Calculations on tetragonal Y2Rh5AlB2 (P4/mbm, no. 127) with r2SCAN yield a states at the Fermi level per eV per atom of its element (Y 4d) of 0.26, a states at the Fermi level per eV per atom of its element (Rh 4d) of 0.26, a states at the Fermi level per eV per atom of its element (Al 3p) of 0.18 and a states at the Fermi level per eV per atom of its element (B 2p) of 0.17. Calculations on tetragonal Ga2SnSb (I-42d, no. 122) with r2SCAN+rVV10 yield an electrons per atom (filled shells, Ga 4s) of 1.2, a band centre from the Fermi level (filled shells, Ga 4s) of -6.32 eV, an electrons per atom (filled shells, Ga 4p) of 2.1, a band centre from the Fermi level (filled shells, Ga 4p) of -3.00 eV, an electrons per atom (filled shells, Sn 5s) of 1.3 and a band centre from the Fermi level (filled shells, Sn 5s) of -7.14 eV.